Computed values

- MgBeSbH (No. 156): DFT (r2SCAN) ΔH_f -0.09 eV per atom